Al4 Ba4 N1 O1 P4 (Cmmm)
functional: r2SCAN
average nearest-neighbor distance around N (CN = 4): 1.954 Å

Al2 As1 N1 (Cm)
functional: r2SCAN
average nearest-neighbor distance around N (CN = 4): 1.948 Å
average nearest-neighbor distance around As (CN = 4): 2.424 Å